First-principles data

- strontium telluride (P6$_3$/mmc, hexagonal): DFT (r2SCAN) ρ$_{calc}$ 4.68 g/cm^3, energy above the lowest-energy combination of other phases 63 meV per atom, energy of cohesion 4.01 eV per atom [experiment: SrTe (Fm-3m): cohesive energy 660 kJ/mol, or 3.42 eV per atom (heats of formation); SrTe (rock-salt, Fm-3m): density 4.83 g/cm³]
- ZrTi$_2$C (Cm, monoclinic): DFT (r2SCAN) volume per atom 15.6 Å³/atom
- Ni3BBrO8 (R-3m): r2SCAN+U largest atomic magnetic moment 1.67 Bohr magnetons, J$_s$ 0.00 T, energetic preference for ferromagnetism over the lowest-lying alternative ordering -4 meV per magnetic atom
- ThCr2Si2-type BaRh$_2$As$_2$: DFT (r2SCAN) magnetization M 0.00 μ_B/atom
- BiGeRuO$_7$ (P1, triclinic): r2SCAN+rVV10 volume per atom 12.5 Å³/atom
- Cu$_3$HgMnSbO$_6$ (C2, monoclinic): r2SCANh largest atomic magnetic moment 4.28 Bohr magnetons, J$_s$ 0.00 T, energetic preference for ferromagnetism over the lowest-lying alternative ordering -1 meV per magnetic atom
- Y2MgCo5Ni4 (Cm): PBEsol+DMFT at 600 K with a fixed double counting, paramagnetic gap in the paramagnetic DMFT spectral function 0.0 eV, m*/m$_{band}$ (DMFT) 1.98, electronic specific heat coefficient γ per formula unit from dynamical mean-field theory 96.8 mJ/(mol K²), maximum DMFT instantaneous local moment √⟨m_z²⟩ 1.57 Bohr magnetons, largest long-lived local moment of the paramagnet along a single axis from dynamical mean-field theory 0.71 Bohr magnetons
- zinc-blende AlP (F-43m): DFT (PBEsol) volume per atom 20.5 Å³/atom
- Ba3ZrO5 (C2/c): DFT (r2SCAN) ρ$_{calc}$ 5.95 g/cm^3, energy above the lowest-energy combination of other phases 7 meV per atom, energy of cohesion 6.12 eV per atom
- FePdSbO$_5$ (P2/m, monoclinic): r2SCAN+U+rVV10 volume per atom 11.3 Å³/atom
- KCo$_2$N$_2$ (I4/mcm, tetragonal): DFT (PBEsol) magnetization M 0.00 μ_B/atom
- Be2V(PO4)2 (P-3): r2SCAN+U largest atomic magnetic moment 2.37 Bohr magnetons, J$_s$ 0.00 T, energetic preference for ferromagnetism over the lowest-lying alternative ordering -2 meV per magnetic atom
- GdAsO$_3$ (Cm, monoclinic): DFT (r2SCAN) volume per atom 15.2 Å³/atom
- MnSnVO$_6$ (P2/c, monoclinic): r2SCAN+U+rVV10 ρ$_{calc}$ 5.68 g/cm^3, energy above the lowest-energy combination of other phases 38 meV per atom
- ScGeNbO$_6$ (P2$_1$/c, monoclinic): DFT (r2SCAN) ρ$_{calc}$ 5.25 g/cm^3, energy above the lowest-energy combination of other phases 56 meV per atom, energy of cohesion 6.28 eV per atom
- Li$_5$AsO (C2/m, monoclinic): hybrid DFT (HSE06) theoretical band gap 2.13 eV